GeSi3C3Sn (P3m1), -0.8% uniaxial strain along [11-20] by PBE+D3(BJ) -> calculated electronic band gap 0.00 eV
Mg2SnSiN4 (I-4, #82) by WC -> directionally averaged hole effective mass (harmonic mean) 1.075 m0
W2S3Se, two-dimensional structure, uniaxially strained by +4% along a shortest lattice vector, transverse dimensions unchanged by HSE06 hybrid DFT (remark: doubtful) -> VBM depth below vacuum 5.69 eV
TiZrSi4 (Amm2, #38) by DFT (PBE) (remark: doubtful: it includes the strain energy of another functional's geometry) -> E_f -0.59 eV/atom
SnGe3Si12 (R3m, #160) by DFT (PBEsol) -> atomic volume 21.3 A^3/atom
TaSiC2 (P63mc, #186) by DFT (PBEsol) -> a-axis lattice constant 3.191 Å, cell parameter along the c axis 11.05 Å, crystal density 7.941 g/cm3, mean nearest-neighbor separation 1.957 Å
Ge13Si3 (Cm, #8), uniaxial strain ∥ [010]: -1.5% by DFT (PBE) -> largest Si–ligand distance in the first coordination shell 2.458 Å, mean ε_trans 0.272 %
NiZnSn2 (P-3m1, #164) by DFT (PBEsol) (remark: without LO-TO splitting) -> highest optical phonon frequency at Γ 235 1/cm
KBeN (Cmce, #64) by PET-MAD-S 1.6 (machine-learned potential) -> bulk modulus K 60 GPa
RuSe2 (Pnnm) by GW (G0W0@PBE) -> calculated electronic band gap 0.59 eV [experiment: RuSe2 (Pa-3): optical gap = 1.0 eV (300 K, direct)]
HfO2 (P42/nmc, #137), (001) plane strained biaxially by -1% by CHGNet 0.3.0 (machine-learned potential) -> strain-induced change in total energy 3.502 meV atom⁻¹, average in-plane stress (σ_xx + σ_yy)/2 (tensile > 0) -4.963 GPa
TaV2MoCN3 (P3m1), -2.4% biaxial strain in the (0001) plane by r2SCAN meta-GGA -> density of states at the Fermi energy 0.270 states/eV per atom, strain-induced change in total energy 25.87 meV atom⁻¹, average in-plane stress (σ_xx + σ_yy)/2 (tensile > 0) -18.63 GPa